DFT results

H* + SiCH3* → Si* + CH4* on Cu(111) | rev-vdW-DF2 (remark: not checked against measurements) | surface reaction energy ΔE, each adsorbate in its own cell: 0.38 eV
a-Si3N4 with 4.3 NH2/nm² and 4.3 NH/nm², reaction N-H* + HfCp(NMe2)3 → N-Hf(C5H5)(NMe2)2* + HNMe2 (HfCp(NMe2)3 = (cyclopentadienyl)tris(dimethylamido)hafnium) at a full inhibitor layer of butylamine (bound by BuNH2 → C4H11N*; 1.7 per nm²), less one molecule per cell,, 1.16 nm² cell | HSE06-D3(BJ)//r2SCAN+rVV10 (remark: not checked against measurements; a spectator ligand has slipped on or left its metal; its edge-sharing tetrahedra may be unusually reactive; one patch of a glass that a learned potential made; the slab has a lower form) | reaction energy from the separated reactants to the adsorbed products: -1.07 eV